reaction CClBr$_{2}$I(g) + e⁻ → CClBrI⁺(g) + Br⁻(g) + e⁻; PBE0-D3(BJ)//ωB97X-D3(BJ) (remark: not checked against measurements); 0 K thermochemical limit for the reaction 6.63 eV
dissociative electron attachment to gas-phase Ga(O$_{2}$CH) giving Ga⁻ + O$_{2}$CH; r²SCAN-D4//ωB97X-D3(BJ) (remark: not checked against measurements; an atom's spin-orbit lowering may be too small); 0 K thermochemical limit for the reaction 4.11 eV
the gas-phase dissociative electron attachment e⁻ + RhMe → Rh + CH3⁻; r²SCAN-D4//ωB97X-D3(BJ) (remark: not checked against measurements; a ground state's spin is unsure; an atom's spin-orbit lowering may be too small); 0 K thermochemical limit for the reaction 2.45 eV
WF$_{4}$⁻ + NH$_{2}$ channel of dissociative attachment to WF$_{4}$(NH$_{2}$) in the gas phase; PBE0-D3(BJ)//ωB97X-D3(BJ) (remark: not checked against measurements); 0 K thermochemical limit for the reaction 1.72 eV
the gas-phase dissociative ionization e⁻ + Si(CH2Ph)Cl3 → SiCl3⁺ + CH2Ph + 2 e⁻; r²SCAN-D4//ωB97X-D3(BJ) (remark: not checked against measurements); 0 K thermochemical limit for the reaction 11.06 eV
dissociative electron capture by gaseous AgCl(C$_{2}$H$_{4}$) to give Ag(C$_{2}$H$_{4}$) + Cl⁻; r²SCAN-D4//ωB97X-D3(BJ) (remark: not checked against measurements); 0 K thermochemical limit for the reaction 0.77 eV
gas-phase dissociative ionization e⁻ + BCl(OEt) → BCl⁺ + OEt + 2 e⁻; r²SCAN-D4//ωB97X-D3(BJ) (remark: not checked against measurements; a structure keeps a stray imaginary mode); 0 K thermochemical limit for the reaction 13.86 eV
the gas-phase dissociative ionization e⁻ + IrCp(cod) → Ir(cod) + Cp⁺ + 2 e⁻, cod: 1,5-cyclooctadiene; r²SCAN-D4//ωB97X-D3(BJ) (remark: not checked against measurements); 0 K thermochemical limit for the reaction 12.97 eV
the gas-phase dissociative electron attachment e⁻ + VO(OiPr)3 → VO(OiPr)2 + OiPr⁻; r²SCAN-D4//ωB97X-D3(BJ) (remark: not checked against measurements); 0 K thermochemical limit for the reaction 2.25 eV
the gas-phase ion-pair formation e⁻ + Mo(CO)2(PF3) → Mo(CO)2⁺ + PF3⁻ + e⁻; PBE0-D3(BJ)//ωB97X-D3(BJ) (remark: not checked against measurements); 0 K thermochemical limit for the reaction 9.77 eV
Cl-loss channel forming Se(CF$_{3}$)⁻ in DEA to gaseous Se(CF$_{3}$)Cl; r²SCAN-D4//ωB97X-D3(BJ) (remark: not checked against measurements); 0 K thermochemical limit for the reaction -0.26 eV
AgCl⁻ + NH$_{3}$ channel of dissociative attachment to AgCl(NH$_{3}$) in the gas phase; r²SCAN-D4//ωB97X-D3(BJ) (remark: not checked against measurements); 0 K thermochemical limit for the reaction -0.30 eV